Rb2SiF6 in P63mc; HSE06; calculated minimum vertical gap between the valence and conduction bands: 9.64 eV; bandgap calculated with spin–orbit coupling (SOC): 9.63 eV
In2ZnTeS3 in P1; r2SCAN+SOC; spin-splitting energy ΔE (VB): 9 meV; spin-splitting coefficient αVB: 0.27 eV Å; spin-splitting energy ΔE (CB): 7 meV; conduction-band spin-splitting coefficient α: 0.39 eV Å
TlK3S3 in C2/m; r2SCAN+rVV10; formation energy per atom: -1.06 eV/atom
PtRuNb14 in Cmmm; r²SCAN; mean Bader effective charge QB of Nb: 0.22 e; mean Bader effective charge QB of Ru: -1.28 e; mean Bader effective charge QB of Pt: -1.77 e